Simulation summary

Crystal, Symmetry, Case, Theory, Remark, E − E_fcc [meV/atom]
Ni, I4/mmm, -, PET-OMat-S (machine-learned potential), -, 76.47
Pt, Im3̄m, -, TPSS, doubtful: it includes the strain energy of another functional's geometry, 98.59
Ag, I4/mmm, -, RPBE, doubtful: it includes the strain energy of another functional's geometry, 22.39
hcp Ru, -, -, GFN1-xTB (tight binding), -, -24.77
Pd, Im3̄m, -, SevenNet-0 (machine-learned potential), -, 34.64
bcc Ca, -, -, MEAM (force field), -, 26.20
hcp Ir, -, -, PBEsol, doubtful: it includes the strain energy of another functional's geometry, 82.12
hcp Nb, P6₃/mmc, -, PET-OMat-S (machine-learned potential), -, -28.23
Ti, Im3̄m, -, TPSS, doubtful: it includes the strain energy of another functional's geometry, 61.83
bcc Cu, -, -, LDA, doubtful: it includes the strain energy of another functional's geometry, 43.19
hcp Li, P63/mmc, -, PBE+D3(BJ), doubtful: it includes the strain energy of another functional's geometry, 0.54
bcc Au, -, -, PET-OMat-S (machine-learned potential), -, -6.05
Al, Im-3m, -, r2SCAN+D3(BJ), doubtful, 126.6
Ce, Fm-3m, started as C2/m, PET-OMat-S (machine-learned potential), -, 1.20
W, Im-3m, -, EAM (force field), -, -163.1